We ran GGA-PBEsol on a neutral Ir vacancy (13-fold site) in CrIr2 (space group P-62m) (27-atom cell, Cr-rich) and found that its defect formation energy is 2.62 eV. We ran r²SCAN on ordered HfAs0.5P0.5 (space group P63/mmc) (remark: doubtful: it includes the strain energy of another functional's geometry) and found that its energy of formation is -1.36 eV per atom. We ran r²SCAN+SOC on the (11-20) surface of PbSnSe2 (space group R-3m) (10.6 Å film) (remark: doubtful: it includes the strain energy of another functional's geometry) and found that its surface energy is 0.39 J/m². When In_Si (site 5 of 5) in CaSi2O5 (space group P-1) (1 in every 8 substituted) is calculated with HSE, the lattice constant a is 6.688 Å, the lattice constant b is 7.324 Å, the lattice constant c is 7.730 Å, the mean distance from the doped site to its 4 nearest neighbours is 2.010 Å and the change in volume per atom is 5.881 %. We ran r²SCAN on Cu_Ag (next to 10 Ag and 2 Sn) in Ag5Sn (space group R32) (1 in every 20 substituted) and found that its substitution energy is 0.38 eV. We ran HISS+SOC on the (001) Pb2HgS3 surface (space group C2/m) (12.0 Å thick film) and found that its ionization potential is 5.18 eV. We ran r²SCAN on v_N (q = 0) (site 4 of 5) in Ga3Al3N5P (space group Cm) (36-atom supercell, referenced to the pure elements) and found that its defect formation energy is 4.91 eV. We ran GGA-PBEsol on the (110) CsNaMgO2 surface (space group C2/c) (10.0 Å thick film) and found that its ionization potential is 2.42 eV. We ran mBEEF on v_Bi (q = 0) in Ga2Sn2Bi (space group I4/mmm) (25-atom supercell, referenced to the pure elements) (remark: doubtful: it includes the strain energy of another functional's geometry) and found that its defect formation energy is -0.15 eV. When the (010) SiC surface (space group Amm2) (15.7 Å thick film) is calculated with vdW-DF3-opt2 (remark: doubtful: it includes the strain energy of another functional's geometry), the surface energy is 2.49 J/m². Experiment gives SiC (phase not stated) a mean surface energy of 2.8 J/m² (ceramic). We ran r²SCAN on v_O (q = 0) (next to 1 Ru and 1 Ta) in Ba2TaRuO6 (space group P4/mmm) (30 atoms/cell) and found that its mean outward shift of the defect site's first shell of neighbours is -0.141 Å and its largest shift of a host atom is 0.279 Å. When ordered CsKSn0.5Ge0.5F6 (space group C2) is calculated with SevenNet-l3i5 (machine-learned potential), the energy of formation is -2.79 eV per atom. We ran AM05 on a neutral Ba interstitial in BaSrPt8B2 (space group P6/mmm) (36-atom cell, from the pure elements) (remark: doubtful: it includes the strain energy of another functional's geometry) and found that its defect formation energy is 3.32 eV. When NbNiSi (space group P4/nmm) is calculated with MACE-MPA-0 (machine-learned potential), the energy of formation is -0.74 eV per atom. We ran r²SCAN+SOC on the (100) surface of SrYGa4 (space group I-4m2) (6.3 Å film) and found that its density of states within about 0.2 eV of the Fermi level is 0.713 states/eV per atom. When Sc6S5 (space group C2/m) is calculated with r²SCAN, the density of states within about 0.4 eV of the Fermi level is 0.503 states/eV per atom, the shear modulus (Hill average) is 52.64 GPa, the Young's modulus (Hill average) is 133.4 GPa, the Poisson's ratio (Hill average) is 0.267, the longitudinal speed of sound in a polycrystal is 6.904 km/s and the transverse speed of sound in a polycrystal is 3.890 km/s. When ordered ZrSi0.25Ge1.75 (space group Cm) is calculated with SevenNet-l3i5 (machine-learned potential), the bulk modulus is 109 GPa. When RaBr4 (space group P-1) is calculated with r²SCAN, the hole mass (harmonic mean over directions) is 1.673 m_e. When a neutral B-on-Ga antisite in GaAl2BAs4 (space group Pmm2) (64-atom cell, from the pure elements) is calculated with HSE (remark: doubtful: it includes the strain energy of another functional's geometry), the defect formation energy is 1.78 eV. When the (11-20) Hf2ZrC2N surface (space group P-3m1) (6.5 Å thick film) is calculated with r²SCAN, the surface energy is 3.40 J/m². We ran HSE on MgHgZnTe3 (space group Imm2) and found that its calculated band gap is 1.59 eV. We ran r²SCAN on Nb_Pt (q = 0) (site 4 of 4) in Zr2NbPt9 (space group P4/mmm) (24 atoms/cell) (remark: doubtful: the average over energy may be far from the value at the Fermi level itself, and can even change the other way) and found that its density of states within about 0.4 eV of the Fermi level is 0.388 states/eV per atom. We ran r²SCAN+SOC on the (110) Zr5Mo surface (space group P4/mmm) (7.0 Å thick film) and found that its surface energy is 1.62 J/m². We ran r²SCAN+rVV10 on the (110) CoNiCu3Al5 surface (space group P4mm) (8.2 Å thick film) and found that its net moment is 0.06 μB per atom.